Calculations on ordered Hf1.5Zr0.5Ni (Fmm2, No. 42) with DFT-r2SCAN yield a width of hyperbolic range of 0.00 eV and a mean interband ε2 from 800 to 2500 nm of 66.
With DFT-r2SCAN, we obtain for Pd(PO4)(OH) (P-1, No. 2) an electrons per atom (filled shells, Pd 4d) of 7.9, a band centre from the valence band top (filled shells, Pd 4d) of -3.88 eV, an electrons per atom (filled shells, H 1s) of 0.3, a band centre from the valence band top (filled shells, H 1s) of -6.59 eV, an electrons per atom (filled shells, P 3p) of 1.0 and a band centre from the valence band top (filled shells, P 3p) of -5.43 eV.
With r2SCAN+U+rVV10, we obtain for RbPbVCl6 (P312) a site moments (V) of 1.76 μB.
With DFT-r2SCAN, we obtain for W12SiB6 (Im-3, No. 204) a highest NQR line (B) of 0.324 MHz.